First-principles data

fluorinated m-HfO2(-111) at a coverage of 18.3 F atoms nm⁻², O atom (bonded to O, and to Hf of the surface) of intact adsorbed O3, adsorbed at a surface density of 0.76 × 10¹⁴ per cm² by r²SCAN ΔSCF on r²SCAN+rVV10 geometries (remark: its lab check passed, but had no case like this; the surface is metastable, as it has a lower form) -> O 1s core-level shift excluding final-state screening, relative to the same line of the substrate 2.78 eV